Computed values

[PBEsol] FeNi2 in P-3m1: orbital moment m_orb of the most strongly magnetic element = 0.065 Bohr magnetons
[r2SCAN] Ni5B2 in Cmmm (remark: doubtful): orbital moment m_orb of the most strongly magnetic element = 0.024 Bohr magnetons
[LDA] MnPt2Sb in I4/mmm: orbital moment m_orb of the most strongly magnetic element = 0.015 Bohr magnetons
[LDA] MnTiMoCo in P4mm: orbital moment m_orb of the most strongly magnetic element = 0.015 Bohr magnetons
[PBEsol] CoAg in P3m1: orbital moment m_orb of the most strongly magnetic element = 0.101 Bohr magnetons
[r2SCAN] WCo3 in P-6m2 (remark: doubtful): orbital moment m_orb of the most strongly magnetic element = 0.114 Bohr magnetons
[PBEsol] Cr2Rh5Pt in I4/mmm (remark: doubtful): orbital moment m_orb of the most strongly magnetic element = 0.018 Bohr magnetons
[r2SCAN] Mn2FeSn3 in Cmmm (remark: doubtful: the run may have ended in a false, metastable or unconverged electronic or spin state): orbital moment m_orb of the most strongly magnetic element = 0.022 Bohr magnetons
[LDA] Fe3Ge in Pm-3m, +2% uniaxial strain along [001]: orbital moment m_orb of the most strongly magnetic element = 0.078 Bohr magnetons, strain-induced change in total energy = 1.032 meV/atom, σ_uniaxial (tensile > 0) = 2.136 GPa
[LDA] bcc iron in Im-3m, +2% (110) biaxial strain: orbital moment m_orb of the most strongly magnetic element = 0.058 Bohr magnetons, avg. in-plane stress (+ = tension) = 8.374 GPa
[LDA] CrRh3 in Pm-3m, -1% biaxial strain in the (001) plane: orbital moment m_orb of the most strongly magnetic element = -0.009 Bohr magnetons, strain-induced change in total energy = 4.198 meV/atom, avg. in-plane stress (+ = tension) = -5.393 GPa
[LDA] ScMnGa in P4/nmm: orbital moment m_orb of the most strongly magnetic element = 0.023 Bohr magnetons, ν (Hill average) = 0.357
[LDA] CoNiAgCu in Pmm2, +1% uniaxial strain parallel to [001]: orbital moment m_orb of the most strongly magnetic element = 0.111 Bohr magnetons, strain-induced change in total energy = 0.624 meV/atom, σ_uniaxial (tensile > 0) = 1.802 GPa
[WC] FeCoAl2 in P4/mmm: orbital moment m_orb of the most strongly magnetic element = 0.045 Bohr magnetons
[PBEsol] D03-ordered triiron aluminide, uniaxial strain ∥ [110]: +1.5%, transverse dimensions constant: orbital moment m_orb of the most strongly magnetic element = 0.056 Bohr magnetons, strain-induced change in total energy = 2.408 meV/atom, σ_uniaxial (tensile > 0) = 5.047 GPa
[PBEsol] Heusler MnFe2Si, -2% (001) biaxial strain: orbital moment m_orb of the most strongly magnetic element = 0.010 Bohr magnetons, strain-induced change in total energy = 2.280 meV/atom, avg. in-plane stress (+ = tension) = -2.812 GPa